DFT results

Task: estimate the r2SCAN meta-GGA result for Ti2Nb3Co4CuSi5 (I-4m2).
Answer: formation energy per atom -0.6 eV atom⁻¹

Task: estimate the r2SCAN meta-GGA result for TlBaLaSi3O9 (Cc, No. 9).
Answer: formation energy per atom -3.0 eV atom⁻¹

Q: What does r2SCAN meta-GGA give for Mo2Tc2C (R-3m)?
A: The formation energy per atom is 0.1 eV atom⁻¹.

Task: estimate the r2SCAN meta-GGA result for Heusler DyCu2In.
Answer: formation energy per atom -0.4 eV atom⁻¹